Compound & Symmetry & Case & observed & Theory & Result \\
\hline
ThZn₃ & P6₃/mmc & - & - & r2SCAN & D_calc 8.94 g/cc; E_coh 2.87 eV/atom; N(EF) 0.561 per eV per atom \\
Y₂Fe₅Ni₃B₂ & P6mm & - & - & r2SCAN & D_calc 7.03 g/cc; decomposition energy ΔEd (compound minus competing phases) 21 meV per atom; E_coh 5.11 eV/atom; N(EF) 0.39 per eV per atom \\
wurtzite ZnSe & P6₃mc & - & density 5.266 g/cm³ (wurtzite); ZnSe (zincblende, F-43m): cohesive energy 2.7 eV per atom & r2SCAN & D_calc 5.27 g/cc; decomposition energy ΔEd (compound minus competing phases) -523 meV per atom; E_coh 2.85 eV/atom \\
D03 Fe₃Al & - & - & density 6.7 g/cm³ & r2SCAN & D_calc 6.70 g/cc; decomposition energy ΔEd (compound minus competing phases) 46 meV per atom; E_coh 4.54 eV/atom; N(EF) 1.13 per eV per atom \\
Fe2CoAl & Immm & - & - & r2SCAN & D_calc 6.92 g/cc; decomposition energy ΔEd (compound minus competing phases) 51 meV per atom; E_coh 4.65 eV/atom; N(EF) 0.57 per eV per atom \\
YAgTe₂ & P4̄2₁m & - & density 6.45 g/cm³ (tetragonal, AgGdTe2 type, X-ray) & r2SCAN+rVV10 & D_calc 6.40 g/cc; decomposition energy ΔEd (compound minus competing phases) 2 meV per atom; E_coh 4.21 eV/atom \\
ordered Ba₀.₇₅Sr₀.₂₅I₂ & I4/mmm & - & - & r2SCAN & D_calc 4.47 g/cc; decomposition energy ΔEd (compound minus competing phases) 24 meV per atom; E_coh 3.53 eV/atom \\
fluorite-type AuGa₂ & - & - & - & r2SCAN & D_calc 9.85 g/cc; decomposition energy ΔEd (compound minus competing phases) -79 meV per atom; E_coh 3.26 eV/atom; N(EF) 0.28 per eV per atom \\
Ca5Al2Si3O14 & P1 & - & - & r2SCAN & D_calc 2.89 g/cc; decomposition energy ΔEd (compound minus competing phases) 66 meV per atom; E_coh 6.23 eV/atom \\
Mn₂As₂O₇ & C2/m & - & - & r2SCAN+U & D_calc 4.41 g/cc; decomposition energy ΔEd (compound minus competing phases) -8 meV per atom \\
Mn₂SbO₂(AsO₄) & Pnma & - & - & r2SCAN+U & D_calc 4.82 g/cc; decomposition energy ΔEd (compound minus competing phases) 16 meV per atom \\
Ba₃Bi₂TeO₉ & P3̄c1 & - & - & r2SCAN & D_calc 7.39 g/cc; decomposition energy ΔEd (compound minus competing phases) -4 meV per atom; E_coh 4.67 eV/atom \\
PbCuF6 & P-1 & - & - & r2SCAN+U & D_calc 5.84 g/cc; decomposition energy ΔEd (compound minus competing phases) -15 meV per atom \\
Sr₂NdSmMn₄O₁₂ & Cm & - & - & r2SCAN & D_calc 6.52 g/cc; decomposition energy ΔEd (compound minus competing phases) 9 meV per atom; N(EF) 0.13 per eV per atom \\
FeScW₂O₈ & P1̄ & - & - & r2SCAN+U & D_calc 7.21 g/cc \\
La₃Ni₄Si₄ & Immm & - & - & r2SCAN & D_calc 6.24 g/cc; decomposition energy ΔEd (compound minus competing phases) 11 meV per atom; E_coh 5.21 eV/atom; N(EF) 0.78 per eV per atom \\
orthorhombic YNiO₃ & - & - & - & r2SCAN & D_calc 6.18 g/cc; decomposition energy ΔEd (compound minus competing phases) -52 meV per atom \\
Ti4Ni2As3 & Amm2 & - & - & r2SCAN & D_calc 6.85 g/cc; decomposition energy ΔEd (compound minus competing phases) 23 meV per atom; E_coh 4.93 eV/atom; N(EF) 0.57 per eV per atom \\
ordered Ta₀.₅Nb₀.₅O₂ & P2₁ & - & - & r2SCAN & D_calc 8.00 g/cc; decomposition energy ΔEd (compound minus competing phases) 47 meV per atom; E_coh 7.13 eV/atom \\
Tb₃CuSnS₇ & P6₃ & - & density 5.79 g/cm³ (hexagonal, X-ray density) & r2SCAN & D_calc 5.71 g/cc; decomposition energy ΔEd (compound minus competing phases) 4 meV per atom \\
Ti2AsH & Cmcm & - & - & r2SCAN & D_calc 5.59 g/cc; decomposition energy ΔEd (compound minus competing phases) 2 meV per atom; E_coh 4.48 eV/atom; N(EF) 0.31 per eV per atom \\
MgCd & Pmma & - & - & r2SCAN & D_calc 5.44 g/cc; decomposition energy ΔEd (compound minus competing phases) -19 meV per atom; E_coh 1.50 eV/atom; N(EF) 0.27 per eV per atom \\
Ti₆AuSb & Pm3̄ & - & - & r2SCAN & D_calc 7.40 g/cc; decomposition energy ΔEd (compound minus competing phases) 1 meV per atom; E_coh 4.67 eV/atom; N(EF) 0.71 per eV per atom \\
RbAg2Cl3 & Cmcm & - & - & r2SCAN+rVV10 & D_calc 4.06 g/cc; decomposition energy ΔEd (compound minus competing phases) 62 meV per atom; E_coh 3.00 eV/atom \\
CaTi₂SnO₆ & Pmc2₁ & - & - & r2SCAN & D_calc 4.87 g/cc; decomposition energy ΔEd (compound minus competing phases) 72 meV per atom; E_coh 6.11 eV/atom \\
Ca₃LaCr₂Ti₂O₁₂ & P1 & - & - & r2SCAN+U & D_calc 4.83 g/cc; decomposition energy ΔEd (compound minus competing phases) 14 meV per atom \\
La₆CoIn₂ & P6̄2m & - & - & r2SCAN & D_calc 6.73 g/cc \\
Ba₂(CN₂)Cl₂ & C2/m & - & - & r2SCAN & D_calc 3.67 g/cc; decomposition energy ΔEd (compound minus competing phases) -28 meV per atom; E_coh 5.24 eV/atom \\
Ni5(PO4)4 & P-1 & - & - & r2SCAN+U & D_calc 3.91 g/cc; decomposition energy ΔEd (compound minus competing phases) 76 meV per atom \\
Zr₅Bi & P2₁/m & spin-paired calculation & - & r2SCAN & D_calc 7.89 g/cc; E_coh 5.28 eV/atom; N(EF) 0.744 per eV per atom \\
Mg₂Si & Fm3̄m & - & density 1.94 g/cm³ (300 K) & LAK & D_calc 2.02 g/cc; decomposition energy ΔEd (compound minus competing phases) -100 meV per atom \\
raspite (PbWO₄) & - & - & density 8.46 g/cm³ (raspite, natural mineral, specific gravity) & r2SCAN+U & D_calc 8.30 g/cc; decomposition energy ΔEd (compound minus competing phases) -64 meV per atom \\